{"formula": "YbAuAl", "sg": "Pnma", "xc": "r2SCAN, harmonic", "r²SCAN average force constant of gold [N/m]": 94}